First-principles data

When Al$_3$Au$_5$Sr (Cmcm, no. 63) is calculated with r²SCAN, the calculated band gap with spin-orbit coupling is 0.00 eV.

When Sc2Mg2PtCuZn2 (P-4m2) is calculated with r²SCAN, the energy of formation is -0.51 eV per atom.

We ran r2SCAN+U on Pt$_2$CuK$_2$O$_6$ (C2/m, no. 12) and found that its other spins edge below the valence band top is 0.23 eV and its other spins edge above the conduction band bottom is 0.41 eV.

We ran r²SCAN on MoO$_8$P$_2$ (P2$_1$/c, no. 14) and found that its mean Bader basin volume (Mo) is 8.8 Å³, its mean Bader basin volume (P) is 2.9 Å³ and its mean Bader basin volume (O) is 16.3 Å³.

We ran r²SCAN on AlCo$_3$U$_2$ (P6$_3$/mmc, no. 194) and found that its states at the Fermi level per eV per atom of its element (U 6d) is 0.32, its states at the Fermi level per eV per atom of its element (U 5f) is 1.43, its states at the Fermi level per eV per atom of its element (Co 3d) is 0.67 and its states at the Fermi level per eV per atom of its element (Al 3p) is 0.24.

When C$_{12}$H$_{11}$Cl$_2$N$_3$Zn (P$\bar{1}$, no. 2) is calculated with r2SCAN+rVV10, the energy above hull is 186 meV/atom, the cohesive energy is 4.90 eV/atom and the density is 1.78 g/cm³.

When Sr$_8$As$_2$N$_3$ (C2/m, no. 12) is calculated with r2SCAN+rVV10, the energy of formation is -0.93 eV per atom.

We ran r²SCAN on Pt$_4$PdY (F$\bar{4}$3m, no. 216) and found that its shear modulus is 80.3 GPa, its Young's modulus is 212 GPa, its Poisson ratio is 0.32, its density is 15.5 g/cm³, its hydrostatic bulk modulus is 195 GPa and its universal anisotropy index is 0.14.

We ran r²SCAN on Ga$_2$Sr$_3$S$_6$ (C2/c, no. 15) and found that its bulk modulus is 40 GPa.

We ran r²SCAN on Ca4PdN (C2/c) and found that its interband ε2 (0.5 eV) is 31, its interband ε2 (0.75 eV) is 32, its interband ε2 (1 eV) is 23, its interband ε2 (1.25 eV) is 13, its interband ε2 (1.5 eV) is 10 and its interband ε2 (2 eV) is 5.1.

We ran r²SCAN on Pd14PtIn (Amm2) and found that its states at the Fermi level per eV per atom of its element (Pd 4d) is 1.27, its states at the Fermi level per eV per atom of its element (Pt 5d) is 1.32, its states at the Fermi level per eV per atom of its element (In 5s) is 0.10 and its states at the Fermi level per eV per atom of its element (In 5p) is 0.16.

We ran r2SCAN+rVV10 on AuBiSeS (R3m, no. 160) and found that its electron mass (in the ab plane) is 0.17 m_e and its electron mass (along c) is 1.7 m_e.

We ran r²SCAN on Sc2Pt2Ag (P4/mbm) and found that its bulk modulus is 126 GPa.

When MnWTa$_2$ (Fm$\bar{3}$m, no. 225) is calculated with r²SCAN, the site moments (Ta) is -0.22 μB, the site moments (W) is 0.15 μB and the site moments (Mn) is 1.21 μB.

When BiRh$_8$Y$_3$ (R3m, no. 160) is calculated with r²SCAN, the states at the Fermi level per eV per atom of its element (Y 4d) is 0.20, the states at the Fermi level per eV per atom of its element (Rh 4d) is 0.56, the states at the Fermi level per eV per atom of its element (Bi 6s) is 0.032 and the states at the Fermi level per eV per atom of its element (Bi 6p) is 0.21.

We ran r²SCAN on BiAg$_3$F$_6$ (P2$_1$/c, no. 14) and found that its electron mass (along b) is 1.7 m_e, its electron mass (at 3° from c) is 1.9 m_e and its electron mass (at 3° from the normal to the bc plane) is 4.3 m_e.